HgNpCl3 (space group #2) was studied in r2SCAN+rVV10 shifted to the HSE06 gap, where its energy at which direct absorption first reaches 1 per micrometre equals 2.95 eV, its calculated energy difference ΔE (absorption onset minus band gap) equals 0.11 eV, its energy at which direct absorption first reaches 10 per micrometre equals 3.77 eV, its optical absorption coefficient for vertical transitions at a wavelength of 589 nm equals 0.00 per μm and its ideal solar cell efficiency for a 0.5 μm thick absorber with direct absorption only equals 4.9 %. C32H24N2O2 (space group #5) was studied in r2SCAN+rVV10 shifted to the HSE06 gap, where its energy at which direct absorption first reaches 1 per micrometre equals 2.96 eV, its calculated energy difference ΔE (absorption onset minus band gap) equals 0.00 eV, its energy at which direct absorption first reaches 10 per micrometre equals 3.13 eV, its optical absorption coefficient for vertical transitions at a wavelength of 589 nm equals 0.00 per μm and its ideal solar cell efficiency for a 0.5 μm thick absorber with direct absorption only equals 5.1 %. Zr3SiO8 (space group I-42m) was studied in r2SCAN shifted to the HSE06 gap, where its energy at which direct absorption first reaches 1 per micrometre equals 5.88 eV, its calculated energy difference ΔE (absorption onset minus band gap) equals 0.22 eV, its energy at which direct absorption first reaches 10 per micrometre equals 6.08 eV, its optical absorption coefficient for vertical transitions at a wavelength of 589 nm equals 0.00 per μm and its ideal solar cell efficiency for a 0.5 μm thick absorber with direct absorption only equals 0.0 %. Within r2SCAN+rVV10 shifted to the HSE06 gap, Fr2MnS2 (space group #72) is found to have an energy at which direct absorption first reaches 1 per micrometre of 3.23 eV, a calculated energy difference ΔE (absorption onset minus band gap) of 0.29 eV, an energy at which direct absorption first reaches 10 per micrometre of 3.73 eV, an optical absorption coefficient for vertical transitions at a wavelength of 589 nm of 0.00 per μm and an ideal solar cell efficiency for a 0.5 μm thick absorber with direct absorption only of 2.3 %. NaGeTaO5 (space group C2/c) was studied in r2SCAN shifted to the HSE06 gap, where its energy at which direct absorption first reaches 1 per micrometre equals 5.50 eV, its calculated energy difference ΔE (absorption onset minus band gap) equals 0.34 eV, its energy at which direct absorption first reaches 10 per micrometre equals 5.91 eV, its optical absorption coefficient for vertical transitions at a wavelength of 589 nm equals 0.00 per μm and its ideal solar cell efficiency for a 0.5 μm thick absorber with direct absorption only equals 0.0 %. Within r2SCAN+rVV10 shifted to the HSE06 gap, Ca2MgCl6 (space group #12) is found to have an energy at which direct absorption first reaches 1 per micrometre of 6.68 eV, a calculated energy difference ΔE (absorption onset minus band gap) of 0.15 eV, an energy at which direct absorption first reaches 10 per micrometre of 7.32 eV, an optical absorption coefficient for vertical transitions at a wavelength of 589 nm of 0.00 per μm and an ideal solar cell efficiency for a 0.5 μm thick absorber with direct absorption only of 0.0 %. Within r2SCAN+rVV10 shifted to the HSE06 gap, LiTlPbCl4 (space group #11) is found to have an energy at which direct absorption first reaches 1 per micrometre of 4.62 eV, a calculated energy difference ΔE (absorption onset minus band gap) of 0.13 eV, an energy at which direct absorption first reaches 10 per micrometre of 4.90 eV, an optical absorption coefficient for vertical transitions at a wavelength of 589 nm of 0.00 per μm and an ideal solar cell efficiency for a 0.5 μm thick absorber with direct absorption only of 0.0 %. Within r2SCAN shifted to the HSE06 gap, Na5AuO2Se (space group P4/mmm) is found to have an energy at which direct absorption first reaches 1 per micrometre of 3.39 eV, a calculated energy difference ΔE (absorption onset minus band gap) of 0.56 eV, an energy at which direct absorption first reaches 10 per micrometre of 3.90 eV, an optical absorption coefficient for vertical transitions at a wavelength of 589 nm of 0.00 per μm and an ideal solar cell efficiency for a 0.5 μm thick absorber with direct absorption only of 1.7 %. RaSc2F8 (space group #5) was studied in r2SCAN shifted to the HSE06 gap, where its energy at which direct absorption first reaches 1 per micrometre equals 9.00 eV, its calculated energy difference ΔE (absorption onset minus band gap) equals 0.10 eV, its energy at which direct absorption first reaches 10 per micrometre equals 9.28 eV, its optical absorption coefficient for vertical transitions at a wavelength of 589 nm equals 0.00 per μm and its ideal solar cell efficiency for a 0.5 μm thick absorber with direct absorption only equals 0.0 %. Within r2SCAN shifted to the HSE06 gap, LiBaB3S6 (space group #9) is found to have an energy at which direct absorption first reaches 1 per micrometre of 3.98 eV, a calculated energy difference ΔE (absorption onset minus band gap) of 0.15 eV, an energy at which direct absorption first reaches 10 per micrometre of 4.22 eV, an optical absorption coefficient for vertical transitions at a wavelength of 589 nm of 0.00 per μm and an ideal solar cell efficiency for a 0.5 μm thick absorber with direct absorption only of 0.0 %. Within r2SCAN+rVV10 shifted to the HSE06 gap, C6H4IN3 (space group #14) is found to have an energy at which direct absorption first reaches 1 per micrometre of 3.82 eV, a calculated energy difference ΔE (absorption onset minus band gap) of 0.15 eV, an energy at which direct absorption first reaches 10 per micrometre of 3.95 eV, an optical absorption coefficient for vertical transitions at a wavelength of 589 nm of 0.00 per μm and an ideal solar cell efficiency for a 0.5 μm thick absorber with direct absorption only of 0.2 %. Rb2CeTe3O12 (space group #166) was studied in r2SCAN shifted to the HSE06 gap, where its energy at which direct absorption first reaches 1 per micrometre equals 3.73 eV, its calculated energy difference ΔE (absorption onset minus band gap) equals 0.33 eV, its energy at which direct absorption first reaches 10 per micrometre equals 4.35 eV, its optical absorption coefficient for vertical transitions at a wavelength of 589 nm equals 0.00 per μm and its ideal solar cell efficiency for a 0.5 μm thick absorber with direct absorption only equals 0.7 %. Within r2SCAN shifted to the HSE06 gap, K2ZnPt2O6 (space group #12) is found to have an energy at which direct absorption first reaches 1 per micrometre of 3.81 eV, a calculated energy difference ΔE (absorption onset minus band gap) of 0.13 eV, an energy at which direct absorption first reaches 10 per micrometre of 4.24 eV, an optical absorption coefficient for vertical transitions at a wavelength of 589 nm of 0.00 per μm and an ideal solar cell efficiency for a 0.5 μm thick absorber with direct absorption only of 0.2 %. Na2PbMgO4 (space group P2/m) was studied in r2SCAN shifted to the HSE06 gap, where its energy at which direct absorption first reaches 1 per micrometre equals 3.00 eV, its calculated energy difference ΔE (absorption onset minus band gap) equals 0.27 eV, its energy at which direct absorption first reaches 10 per micrometre equals 3.71 eV, its optical absorption coefficient for vertical transitions at a wavelength of 589 nm equals 0.00 per μm and its ideal solar cell efficiency for a 0.5 μm thick absorber with direct absorption only equals 4.3 %. Within r2SCAN shifted to the HSE06 gap, LiB13C2 (space group Imma) is found to have an energy at which direct absorption first reaches 1 per micrometre of 3.87 eV, a calculated energy difference ΔE (absorption onset minus band gap) of 0.48 eV, an energy at which direct absorption first reaches 10 per micrometre of 4.09 eV, an optical absorption coefficient for vertical transitions at a wavelength of 589 nm of 0.00 per μm and an ideal solar cell efficiency for a 0.5 μm thick absorber with direct absorption only of 0.2 %. Nd2CuO4 (space group #64) was studied in r2SCAN shifted to the HSE06 gap (remark: 4f levels left out), where its energy at which direct absorption first reaches 1 per micrometre equals 3.53 eV, its calculated energy difference ΔE (absorption onset minus band gap) equals 0.21 eV, its energy at which direct absorption first reaches 10 per micrometre equals 3.64 eV, its optical absorption coefficient for vertical transitions at a wavelength of 589 nm equals 0.00 per μm and its ideal solar cell efficiency for a 0.5 μm thick absorber with direct absorption only equals 1.0 %.